DFT-r2SCAN predicts that TaV2Pd9 (space group P-3m1, #164) has an energy of formation of -0.4 eV/atom.
DFT-PBEsol gives Cd2HgSeTeS (space group C2, #5) (remark: doubtful: it relaxed to a cell whose proportions differ from the given one's by over 8%) an energy of formation of -0.4 eV/atom.
r²SCAN+SOC predicts that RhCu2Ga (space group P4/mmm) has an energy of formation of -0.3 eV/atom.
SCAN+rVV10 gives Ti2NbAl5 (space group I4/mmm) (remark: doubtful: it includes the strain energy of another functional's geometry) an energy of formation of -0.4 eV/atom.
PET-MAD-S 1.6 (machine-learned potential) predicts that barium difluoride (space group P-62m, #189) has an energy of formation of -4.2 eV/atom. As measured, BaF2 (Fm-3m) has a formation enthalpy of -287.9 kcal/mol (298 K).
DFT-PBEsol predicts that Ag2GaBTe3Se (space group P1, #1) has an energy of formation of -0.1 eV/atom.
r²SCAN+SOC predicts that Ga2Al5P4As3 (space group R3m, #160) (remark: doubtful: it includes the strain energy of another functional's geometry) has an energy of formation of -0.6 eV/atom.
r²SCAN+SOC gives Ti3W5 (space group Pmm2) an energy of formation of 0.1 eV/atom.
DFT-PBEsol gives CdZn4Se4Te (space group Imm2, #44) an energy of formation of -0.6 eV/atom.
mBEEF gives Pb4SbBiO (space group I4mm, #107) an energy of formation of -0.2 eV/atom.
DFT (LDA) predicts that Pb5Se4Te (space group C2/m) has an energy of formation of -0.5 eV/atom.
DFT-r2SCAN predicts that SrCu3O4 (space group Cmmm, #65) has an energy of formation of -1.3 eV/atom.
SevenNet-l3i5 (machine-learned potential) gives MgZn2O3 (space group Cmc21) an energy of formation of -1.8 eV/atom.
DFT-PBEsol gives HfRuCoGa (space group F-43m) an energy of formation of -0.6 eV/atom.
DFT-r2SCAN predicts that La3YSc2Se3S3 (space group Cm, #8) has an energy of formation of -2.2 eV/atom.
LAK predicts that Pt3Ag5 (space group R-3m) has an energy of formation of -0.1 eV/atom.
OFR2 gives Ga3BN2As2 (space group Cm) an energy of formation of -0.2 eV/atom.
DFT-PBEsol gives BaZnOPo (space group P63mc) an energy of formation of -1.5 eV/atom.
DFT (LDA) predicts that VNi6In (space group P4/mmm) has an energy of formation of -0.2 eV/atom.
LAK predicts that TiPtGe (space group P-62m, #189) (remark: doubtful: it includes the strain energy of another functional's geometry) has an energy of formation of -0.8 eV/atom.
rVV10 predicts that Sr2Hf3O8 (space group C2/m, #12) (remark: doubtful: it includes the strain energy of another functional's geometry) has an energy of formation of -3.6 eV/atom.
DFT (LDA) gives Mo2O2I7Br (space group P1, #1) (remark: doubtful: it includes the strain energy of another functional's geometry) an energy of formation of -1.0 eV/atom.
SevenNet-l3i5 (machine-learned potential) gives Au2CdSiSeTe3 (space group Cm, #8) an energy of formation of -0.2 eV/atom.
SCAN predicts that TaTiC2 (space group P-6m2, #187) has an energy of formation of -0.1 eV/atom.
TPSS gives Mg6AgSn (space group P4/mmm) an energy of formation of -0.1 eV/atom.
DFT-PBEsol predicts that Lu2PdAg (space group P4/mmm, #123) has an energy of formation of -0.6 eV/atom.
DFT-r2SCAN predicts that Pb5Sn2S5Se2 (space group R3m) has an energy of formation of -0.6 eV/atom.
rVV10 predicts that Co2CrTe4 (space group P-42m, #111) (remark: not the ground state) has an energy of formation of 0.0 eV/atom.
DFT-PBEsol predicts that TiTa2Ru (space group I4/mmm, #139) has an energy of formation of -0.3 eV/atom.
MACE-MPA-0 (machine-learned potential) predicts that Be3Cd2STe4 (space group Cm, #8) has an energy of formation of -0.4 eV/atom.
r²SCAN+D3(BJ) predicts that SbGaSe2Te (space group Cm, #8) has an energy of formation of -0.3 eV/atom.
r²SCAN+D3(BJ) gives BaMgZnGa2 (space group I-4m2, #119) an energy of formation of -0.4 eV/atom.